DFT results

Formula	Space group	System	Functional	Remark	Result
Mo2AlC	R3m	(10-11) surface, ending in Mo over Al	r2SCAN	-	workfunction 4.0 eV
ZnNiSb	F-43m, #216	dilute solid solution of silicon	r2SCAN	it replaces Zn; with a chemical potential of -0.22 eV for the replaced atom	solution energy relative to the elemental solute -0.08 eV
TiIn2O5	Pnma, #62	In vacancy defect (Vac_In), on the 4c site with fractional coordinates (0.1, 0.25, 0.08)	r2SCAN with HSE06 band edges	further charges may be stable	trap level E_t − E_v (3+/2+) 0.69 eV; trap depth E_c − E_t (3+/2+) 3.00 eV; trap level E_t − E_v (2+/+) 1.37 eV; trap depth E_c − E_t (2+/+) 2.33 eV; trap level E_t − E_v (+/−) 1.44 eV; trap depth E_c − E_t (+/−) 2.25 eV
Pd2NdO4	I4_1/a, #88	(101) face, O-terminated, with O and 3 Pd beneath	r2SCAN	-	workfunction 5.8 eV
Ru2SeS3	P21	(010) surface, ending in 2 S over 2 Ru, from the bulk band edges	r2SCAN	-	ionization energy 5.4 eV
Zn4O9As2	P2_1/c, #14	substitutional Al impurity at the Zn site (Al_Zn), Wyckoff position 4e at (0.4, 0.02, 0.85)	r2SCAN with HSE06 band edges	-	trap level E_t − E_v (+/−) 3.48 eV; trap depth E_c − E_t (+/−) 0.32 eV
CoLuC2	Amm2, #38	(011) face, Lu-terminated, with C beneath and, on the other side, Co-terminated, with C beneath	r2SCAN	-	mean specific surface energy 2.54 J/m²; isotropic part of the mean tensile surface stress 1.6 N/m
PdIn	Pm-3m	(111) surface, ending in half a plane of Pd over In	r2SCAN	-	workfunction 4.4 eV